We ran DFT (PBE) on a Zr dopant on a Na site (9-fold site) in Mn2Na2AsSb (space group P4mm) (substitution level 1/8) (remark: doubtful: the moment doesn't fit the electron count, so bands are partly filled on this k-mesh) and found that its theoretical gap between filled and empty levels is 0.000 eV.
We ran PBE+D3(BJ) on a neutral Sb vacancy in CuAu-ordered Ga2SbAs (space group P-4m2) (32-atom cell) and found that its theoretical gap between filled and empty levels is 0.000 eV.
We ran AM05 on Au2P3 (space group C2/m) and found that its theoretical gap between filled and empty levels is 0.000 eV.
When In substituting for Sn in Pb2SnSe3 (space group P-3m1) (1 in 4) is calculated with DFT-LDA, the theoretical gap between filled and empty levels is 0.000 eV.
When Ga substituting for Si (site 3 of 5) in SnSi5 (space group P3m1) (1 in 20) is calculated with DFT (PBEsol), the theoretical gap between filled and empty levels is 0.000 eV.
When a neutral Sb-site vacancy in a sheet of BiSnSbS4 (28-site supercell) is calculated with DFT (PBEsol), the theoretical gap between filled and empty levels is 0.000 eV.
When N on a lattice site in a sheet of C (substitution level 1/54) is calculated with GFN1-xTB (tight binding), the theoretical gap between filled and empty levels is 0.000 eV.
When Si3CGe2 (space group P3m1) is calculated with HSE06 hybrid DFT (remark: doubtful: the step to a band edge, which was taken from another method's bands, may not hold here), the theoretical gap between filled and empty levels is 0.000 eV.
We ran WC on CuBiSeO (space group P4/nmm) and found that its theoretical gap between filled and empty levels is 0.191 eV.
When SnSiGe2 (space group P3m1) is calculated with DFT-LDA, the theoretical gap between filled and empty levels is 0.000 eV.
When a N dopant on an O site (site 2 of 4) in GaInAg2O4 (space group P-6m2) (doped with 12.5% nitrogen) is calculated with B3LYP+D4 (remark: doubtful: the moment doesn't fit the electron count, so bands are partly filled on this k-mesh), the theoretical gap between filled and empty levels is 0.000 eV, the net spin moment of the cell is 0.600 μB and the largest spin moment on one atom is 0.485 μB.
When a Cl dopant on a Se site (site 4 of 4) in HgCd7Se6Te2 (space group Amm2) (substitution level 1/12) is calculated with DFT (PBEsol), the theoretical gap between filled and empty levels is 0.000 eV.
We ran DFT (PBEsol) on Ga substituting for Si (site 3 of 4) in Ge2Si (space group P3m1) (25% Ga) and found that its theoretical gap between filled and empty levels is 0.000 eV.
When an As dopant on a Se site (next to 3 Co and 1 Cu) in AlCo4CuSe8 (space group F-43m) (doped with 6.25% arsenic) is calculated with DFT-LDA (remark: doubtful: the moment doesn't fit the electron count, so bands are partly filled on this k-mesh), the theoretical gap between filled and empty levels is 0.000 eV.
We ran PBE0 on a N dopant on an O site in rutile-type ZrO2 (substitution level 1/16) and found that its theoretical gap between filled and empty levels is 3.361 eV, its net spin moment of the cell is 1 μB and its largest spin moment on one atom is 0.665 μB.
We ran DFT (PBEsol) on SnPbSeTe (space group R3m) and found that its theoretical gap between filled and empty levels is 0.119 eV.
We ran rSCAN on CaGe2 (space group P-3m1) and found that its theoretical gap between filled and empty levels is 0.000 eV.
We ran DFT (PBEsol) on AlInPSb (space group P3m1) and found that its theoretical gap between filled and empty levels is 0.000 eV.
When a neutral native C interstitial in Ga4C3 (space group R-3m) (28-site supercell) is calculated with PBE+D3(BJ), the theoretical gap between filled and empty levels is 0.000 eV.
When neutral antisite S on the Se sublattice in SnPbSSe (space group R3m) (28-site supercell) is calculated with HSE06@PBE (remark: doubtful: the step to a band edge, which was taken from another method's bands, may not hold here), the theoretical gap between filled and empty levels is 0.000 eV.
We ran PBE+D3(BJ) on a neutral Te-site vacancy (site 2 of 5) in BiSb3SeTe5 (space group Cm) (30-site supercell) (remark: doubtful) and found that its theoretical gap between filled and empty levels is 0.194 eV.
When t-Te is calculated with AM05, the theoretical gap between filled and empty levels is 0.000 eV.
When a neutral S-site vacancy (next to 3 Mo) in MoWSeSTe2 (space group P3m1) (36-site supercell) is calculated with DFT (PBE), the theoretical gap between filled and empty levels is 0.000 eV.
We ran r2SCANh on a N dopant on an O site (site 3 of 6) in Zn3CdMg2O6 (space group P3m1) (substitution level 1/18) and found that its theoretical gap between filled and empty levels is 1.005 eV, its net spin moment of the cell is 1 μB and its largest spin moment on one atom is 0.567 μB.
We ran DFT (PBEsol) on Sn substituting for Sb in Ga4PAs2Sb (space group I-4) (1 in 4) and found that its theoretical gap between filled and empty levels is 0.000 eV and its theoretical widest gap near the Fermi level is 0.206 eV.
When a N dopant on an O site in NbOCl3 (space group P-421m) (doped with 25% nitrogen) is calculated with DFT (PBEsol), the theoretical gap between filled and empty levels is 0.000 eV.
We ran DFT (PBEsol) on a neutral Ge-site vacancy (site 3 of 6) in SnGe3 (space group P3m1) (32-site supercell) and found that its theoretical gap between filled and empty levels is 0.000 eV.
We ran PBE+D4 on a Sb dopant on a Se site (next to 3 Cd and 1 Hg) in HgCdSe2 (space group P3m1) (substitution level 1/18) and found that its theoretical gap between filled and empty levels is 0.000 eV.
When B20 FeSi is calculated with DFT (PBE), the theoretical gap between filled and empty levels is 0.160 eV.
We ran DFT (PBE) on I substituting for Se (site 1 of 3) in Cd4Se3Te (space group P3m1) (under +2.4% of biaxial strain in the (0001) plane, 1 in 12) and found that its theoretical gap between filled and empty levels is 0.000 eV.
We ran PW91 on a neutral native As interstitial in In5As4Sb (space group I-4) (30-site supercell) and found that its theoretical gap between filled and empty levels is 0.000 eV.
We ran PW91 on Al4Ga4In4Sb11As (space group P3m1) and found that its theoretical gap between filled and empty levels is 0.000 eV.